{"formula": "short-circuited TaN(111)/Hf0.5Zr0.5O2(001)/TaN(111) capacitor with a polar Pca2_1 film and Ta-terminated electrodes", "case": "8 cation planes thick, ordered alloy, rock-salt TaN strained to fit the film, abrupt single-domain model, polarization counted from cubic fluorite, with 1/2 H added for each outermost cation at its top interface", "xc": "r2SCAN+rVV10", "remark": "not checked against measurements; an electrode reconstructed; such voltages were far off in lab checks, mostly with the wrong sign", "built-in voltage (Φ_Bn,top − Φ_Bn,bottom)/q at D = 0 [V]": -0.46}
{"formula": "reaction Co(iPr-amd)2* → Co(iPr-amd)* + iPr-amd* on Co/Si-terminated CoSi(100) precovered with 14.1 Si per nm²", "case": "1.56 nm² cell, iPr-amd: N,N'-diisopropylacetamidinate", "xc": "RPBE//rev-vdW-DF2", "remark": "the barrier may be far too high, as the path may not begin at the reactant's lowest pose; the path may rise further; only an estimate, as no saddle converged; may be bound too weakly, as this method favours another spin", "transition-state energy relative to the gas-phase reactant [eV]": 0.96}